Calculated properties

1. Si-I, Te_Si center, charge +1, spin 1/2, about Td symmetry, nucleus: Si with 4 Si at 2.36 Å, 4.26 Å from the atom with the most spin, mean of 12 alike: HSE (remark: probably depends on the cell's size; sensitive to the k-mesh) net spin on the atom (in its Voronoi cell) 0.002 electrons, net s spin on the atom (in its PAW sphere) 0.001 electrons